First-principles data

HSE06 predicts that orthorhombic RhTa5 in Cmmm, No. 65 (uniaxially strained by +1% along [100]) has a density of states within about 0.2 eV of the Fermi level of 0.543 states/eV per atom, an energy relative to the unstrained cell of 1.150 meV/atom and a uniaxial stress, positive in tension of 1.619 GPa. HSE03 gives orthorhombic MoW5Nb in Fmm2, No. 42 ((001) in-plane biaxial strain of +2.25%) a density of states within about 0.2 eV of the Fermi level of 0.362 states/eV per atom. r2SCAN-L gives hexagonal Zr2SiC in P6_3/mmc, No. 194 ((0001) in-plane biaxial strain of -0.5%) a density of states within about 0.2 eV of the Fermi level of 0.376 states/eV per atom. GAM gives Sc2MnCuPb4 in Amm2 a density of states within about 0.2 eV of the Fermi level of 0.691 states/eV per atom, a spin polarisation near the Fermi level of -21.63 % and a largest spin moment on one atom of 3.718 μB. optB86b-vdW gives trigonal SnNbS2Se2 in P-3m1, No. 164 a density of states within about 0.2 eV of the Fermi level of 0.406 states/eV per atom. r2SCAN gives tetragonal NbTa5Si4 in P4/m, No. 83 a density of states within about 0.2 eV of the Fermi level of 0.553 states/eV per atom. HSE06 predicts that cubic ZnRu2V in Fm-3m, No. 225 has a density of states within about 0.2 eV of the Fermi level of 0.630 states/eV per atom, a mean Fermi velocity of 4.358 10⁵ m/s, a shear modulus (Hill average) of 103.6 GPa, a Young's modulus (Hill average) of 274.1 GPa, an elastic constant C11 of 354.7 GPa and an elastic constant C12 of 208.7 GPa. MVS gives tetragonal AlFeSc2C in P4/mmm, No. 123 (under 12 GPa) a density of states within about 0.2 eV of the Fermi level of 0.452 states/eV per atom. r2SCAN+D3(BJ) predicts that 1T-silicon ditelluride has a density of states within about 0.2 eV of the Fermi level of 0.397 states/eV per atom and a mean Fermi velocity of 5.154 10⁵ m/s. r2SCAN predicts that Ta5W3 in P4/mmm (-0.8% uniaxial strain along [001]) has a density of states within about 0.2 eV of the Fermi level of 0.884 states/eV per atom, an energy relative to the unstrained cell of 0.700 meV/atom and a uniaxial stress, positive in tension of -1.588 GPa. MS2 predicts that hexagonal Al3NiPt2Hf3 in P-62m, No. 189 has a density of states within about 0.2 eV of the Fermi level of 0.292 states/eV per atom. r2SCAN predicts that MnRu2Co3 in C2/m (on the lattice of MnFe2Co3) has a density of states within about 0.2 eV of the Fermi level of 0.893 states/eV per atom, a spin polarisation near the Fermi level of -5.42 % and a largest spin moment on one atom of 3.234 μB.